First-principles data

Formula & Symmetry & Method & Calculated band gap [eV] \\
\hline
Cu$_{3}$VSeS$_{3}$ & R3m & HSE06 hybrid DFT & 2.0 \\